Simulation summary

We ran ωB97X-D3(BJ) on the reactant complex of the gas-phase abstraction Mo((CH3)3CN)2Cl2 + SiCl3 → Mo((CH3)3CN)2Cl + SiCl4 (doublet) and found that its molar entropy at 298 K and 1 bar referenced to the isolated reactants is -180.8 J/(mol K), its bond length d_Mo–Si of the additional bond between the two reacting species is 2.80 Å, its Mayer bond order for the additional inter-reactant Mo-Si bond is 0.36, its bond length d_N–Si of the additional bond between the two reacting species is 2.63 Å, its Mayer bond order for the additional inter-reactant N-Si bond is 0.14 and its total Hirshfeld charge of the reactant 1 fragment is 0.06 e.

When layered hexagonal phase of GaN with a gadolinium cation fraction of 33.3%, constrained to stay flat (in-plane lattice fixed to that of wurtzite (0001) at -2% biaxial strain, one Ga$_{32}$Gd$_{16}$N$_{48}$ special quasirandom structure) is calculated with r2SCAN (remark: not checked against measurements), the energy difference from the wurtzite film, E − E$_{film}$(wurtzite) is 387.4 meV per formula unit.

We ran r2SCAN on an O atom (bonded to 1 Ga and 3 Zn; 3.89 Å from the defect) at an O vacancy (charge +2; the missing O was bonded to 2 Ga and 2 Zn; nearest metals Zn at 2.1 Å, Ga at 2.2 Å, Ga at 2.5 Å, Zn at 2.6 Å and Zn at 3.1 Å) in amorphous Ga-Zn-O with Ga:Zn = 1:2 (remark: not checked against measurements; a learned potential made the glass; includes a lasting rearrangement of the glass; without the cell's charged background, about 0.2 eV higher per unit of positive charge; with the core hole its sign may differ) and found that its ΔE$_B$(O 1s, initial state) with respect to the pristine-film O average is 0.06 eV and its initial-state O 1s core-level shift (CLS) from the same atom's binding energy in the pristine structure is -0.13 eV.

We ran rev-vdW-DF2//r2SCAN+rVV10 on the reaction Co(N2H4)* + 2 Cl* → CoCl2(N2H4)(g) at the added Co atom (originally bonded to 4 Cl) on CoCl2(10-14) with one added CoCl2 unit (1.49 nm² cell) (remark: not checked against measurements; its electronic state is in doubt) and found that its energy required for desorption of the etch product is 1.92 eV.

We ran LAK on r2SCAN geometries on an O atom (bonded to 2 In and 1 Ga; to 2 In and 2 Ga without the defect; 2.90 Å from the defect) at an O vacancy (charge +2; the missing O was bonded to 1 In, 2 Ga and 1 Zn; nearest metals In at 2.4 Å, Ga at 2.5 Å, Zn at 2.7 Å, Ga at 2.8 Å and Zn at 3.2 Å) in amorphous multicomponent oxide with In, Ga and Zn cations in a mole ratio of 1:4:1 (remark: such values missed their lab check; a learned potential made the glass; includes a lasting rearrangement of the glass) and found that its nuclear quadrupole coupling constant C_Q of ¹⁷O is 4.54 MHz.

We ran r2SCAN on a Zn atom (bonded to 4 O; 3.69 Å from the defect) at an O vacancy (charge 0; the missing O was bonded to 1 In and 3 Zn; nearest metals Zn at 1.3 Å, Zn at 1.5 Å, Zn at 2.1 Å, In at 2.6 Å and In at 3.4 Å) in amorphous In-Zn-O with In:Zn = 1:5 (remark: such values missed their lab check; a learned potential made the glass; includes a lasting rearrangement of the glass) and found that its ⁶⁷Zn C_Q is 35.9 MHz and its η (EFG) is 0.05.

We ran HSE06-D3(BJ)//r2SCAN+rVV10 on the etch step (*Ge)3GeH + F(g) → (*Ge)3Ge• + HF(g) (F• taking H) on H-Ge(111) surface with each top Ge atom singly terminated (A$_{cell}$ = 1.25 nm²) (remark: not checked against measurements; a state is metallic, and so sensitive to the k-mesh; its electronic state is in doubt) and found that its relative energy of the adsorbed product state (separated reactants = 0) is -2.76 eV and its E$_{des}$ of the gaseous product is -0.02 eV.

We ran rev-vdW-DF2 on the reaction TaBr5* → TaBr4* + Br* on Al-terminated Al3Ta(110) precovered with 3.6 CH3CH(CH2)CH3 per nm² (1.4 nm² cell) (remark: this method missed its lab check on clean surfaces' barriers; the layer rearranges into a higher form than its reference, and a lower one may exist; any barrier to entering the layer is left out) and found that its saddle-point energy with respect to the gaseous reactant is 0.08 eV.

When Ta on the Zn site in ZnMgSe$_2$ (space group P$\bar{4}$m2) (atomically ordered alloy) is calculated with HSE06, the highest stable charge state is 3 e and the lowest thermodynamically stable charge state is 0.00 e.

We ran r2SCAN-D4/SMD//B3LYP-D4 with no outer waters on the electrode reaction [GeF(OH)$_5$]²⁻ + 2H⁺ + 2e⁻ ⇄ [GeOF(OH)]²⁻ + 3H$_2$O (aqueous) (remark: the same calculation in ωB97M-V/SMD missed its lab check; the method's mean absolute error on like measurements is 0.26 V) and found that its standard reduction potential E° versus the standard hydrogen electrode is -0.53 V.

When a C atom (bonded to 3 H and O) of intact adsorbed MeOH on pristine Cu$_2$O (111) facet (coverage 0.81 × 10¹⁴ cm⁻²) is calculated with r2SCAN+rVV10 (remark: another termination may be more stable; the surface is metastable, as it has a lower form; includes a rearrangement of the slab), the interatomic distance between bonded C and H atoms is 1.09 Å, the interatomic distance between bonded C and O atoms is 1.45 Å and the height above the topmost non-hydrogen atom of the adsorbate-free surface is 2.1 Å.

We ran PBEsol on the band of the bend of NH bonded to Hf and Si (one mode per cell) at the reacting site after the step N-H* + N-Hf(NH2)3* → (N)2Hf(NH2)2* + NH3 (earlier: HfCl4 binds at N-H and loses Cl as HCl, then NH3 replaces the grafted group's Cl with NH2, releasing HCl (three times)) on β-Si3N4(0001) with 6.0 NH2 and 6.0 NH per nm² (1.5 nm² cell) (remark: not checked against measurements; the product may have lower forms) and found that its IR intensity per cell with the field normal to the surface is 32 km/mol.

When the band of the umbrella of CH3 bonded to N (mixed with the antisymmetric deformation of CH3 bonded to N; 2 modes per cell) at the reacting site after the step SiMe3(NMe2) → SiMe3* + NMe2* on Mo(110) bearing 0.5 ML O at threefold hollow sites in a (2×1) arrangement (1.1 nm² per periodic cell) is calculated with r2SCAN+rVV10 (remark: not checked against measurements; the product may have lower forms), the IR intensity per cell with the field normal to the surface is 0.3 km/mol.

When Se on the O site in m-zirconium(IV) oxide (oxygen site having 3 zirconium neighbours, mean distance 2.09 Å, excess of spin-up over spin-down worth 0 μB at charge +2 and 1 μB at charge +1, charge +2 relaxed to a metastable form) is calculated with HISS (remark: it has rearranged away from the named sites; one charge is never the lowest (negative U); such barriers missed their lab check, and real ones can be far lower), the Marcus barrier height for electron trapping at the defect with charge +2 is 0.06 eV.

We ran HSE06 on r2SCAN geometries on an In atom (with a share of the trapped electrons; neighbours O at 2.14, 2.15 and 2.24 Å; nearest metal Zn at 2.52 Å; 1.83 Å from the defect) at an O vacancy with one H 2.7 Å away (charge -1; as H on metal; the missing O was bonded to 1 In, 1 Ga and 1 Zn; the metals nearest to the vacant site are Zn at 1.8 Å, In at 1.8 Å, In at 2.8 Å, In at 2.9 Å and Ga at 3.1 Å) in amorphous multicomponent oxide with In, Ga and Zn cations in a mole ratio of 4:2:3 (remark: such values missed their lab check, which had only other elements; a learned potential made the glass; metals trap two of the electrons, and in HSE06 such forms are almost never as stable as charge +1) and found that its quadrupole coupling constant C_Q of ¹¹⁵In is -478 MHz and its η (EFG) is 0.33.

When the solution-phase equilibrium H$_2$PO$_4$⁻ + [Cr(H$_2$PO$_4$)(H$_2$O)$_5$]²⁺ ⇌ [Cr(H$_2$PO$_4$)$_2$(H$_2$O)$_4$]⁺ + H$_2$O (solvent: water) (ligand, in any protonation state: phosphate) is calculated with ωB97M-V/C-PCM//B3LYP-D4 with no outer waters (remark: the same calculation in ωB97M-V/SMD missed its lab check), the base-10 logarithm of the binding constant K at 25 °C is 18.0.

We ran r2SCAN on a V_O–S pair near the Al$_2$O$_3$/GaN(0001) heterointerface (0.8 Å from the Ga-face GaN (0001) interface (interface 1) into the amorphous Al$_2$O$_3$) (remark: one site in one model; a lower structure may be missing; includes a wider rearrangement of the stack; not checked against measurements) and found that its sulfur binding energy (positive when bound, relative to the free atom) for a charge-conserving reaction at q = +2 is 1.92 eV and its binding energy with respect to free atomic sulfur (positive if favorable) for a Fermi level at the GaN valence band edge is 1.92 eV.

When As on O's site in bixbyite In2O3 (space group Ia-3) (net spin 1 μB at charge +4 and 0 μB at charge +3) is calculated with DD-r2SCAN (remark: it has rearranged away from the named sites; one charge is never the lowest (negative U)), the charge-state transition level (4+/3+) referenced to the VBM is 1.93 eV and the charge-state transition level (4+/3+) under the CBM is 1.59 eV.

When the elementary step CH$_3$CH(CH$_3$)OH* → CH$_3$C(CH$_3$)OH* + H* on CH$_2$CHCH$_2$-covered Ru(0001) with 2.9 preadsorbed CH$_2$CHCH$_2$ per nm² (slab cell with a surface area of 1.02 nm²) is calculated with harmonic transition-state theory on optB88-vdW//rev-vdW-DF2 (remark: the same calculation in rev-vdW-DF2 missed its lab check on clean surfaces' barriers; may be too fast, as any rise to the separated fragments isn't counted), the decadic logarithm of the forward rate coefficient in s⁻¹ at 200 °C is 2.3, the decadic logarithm of the forward rate coefficient in s⁻¹ at 300 °C is 4.0 and the decadic logarithm of the forward rate coefficient in s⁻¹ at 400 °C is 5.2.

When N on O's site near the interface of amorphous Al2O3 on amorphous InGaZn4O7 (0.0 Å into the amorphous Al2O3 from interface 1, at a site bonded to 2 Al + 2 Zn, Fermi level at the VBM of amorphous InGaZn4O7, against N2 molecules and O2 molecules) is calculated with HSE06 (remark: one site in one model; a lower electronic state wasn't relaxed; includes a wider rearrangement of the stack; not checked against measurements), the formation energy of the +3 charge state is 1.01 eV.

When Re on the Sb site in rhombohedral diantimony tritelluride (space group R$\bar{3}$m) is calculated with HSE06 (remark: an unsure finite-size correction; a lower state may be missing; a charge may not be stable; this method missed its lab check on levels), the E$_{ZPL}$ (hole capture, initial charge 0) is 0.27 eV, the E$_{rel}$ (h⁺ capture at q = 0) is 0.07 eV, the PL peak position for radiative hole capture by the 0 charge state is 0.20 eV and the FWHM at 300 K of the luminescence from hole capture by a centre of charge 0 is 0.14 eV.

When the etch step (*C)2(*CH)CH + H(g) → (*C)(*CH)CH2 + *C• (H• breaking the C-C back bond) on 2×1 dimer-reconstructed diamond(100) surface, one H per dimer atom (1.01 nm² slab cell) is calculated with r2SCAN+rVV10, the ZPE correction to E$_a$ (from the adsorbed state) is 0.07 eV, the ΔZPE of the transition state relative to the separated reactants is 0.08 eV, the change in zero-point energy on adsorption, before reaction is 0.01 eV and the zero-point energy correction to the reaction energy, from separated reactants to product is 0.28 eV.

When an O atom (bonded to 1 In and 2 Ga; 3.81 Å from the defect) at an O vacancy (charge +2; the missing O was bonded to 1 In and 2 Ga; nearest metals Ga at 2.0 Å, Ga at 2.1 Å, In at 2.2 Å, Ga at 3.3 Å and Ga at 3.5 Å) in amorphous In-Ga-O with In:Ga = 1:2 is calculated with r2SCAN (remark: such values missed their lab check; a learned potential made the glass), the nuclear quadrupole coupling constant C_Q of ¹⁷O is 4.90 MHz and the η (EFG) is 0.47.

We ran HISS on substitutional F on the N site near the interface of SiO$_2$ on the polar faces of GaN (depth 3.2 Å in the GaN, Ga-polar (0001) face against SiO$_2$, interface 1) (remark: one site in one model; shallow levels aren't counted) and found that its most stable defect charge state with the Fermi energy at the valence-band maximum of GaN is 2 e and its stable charge state at the CBM of GaN is 0.00 e.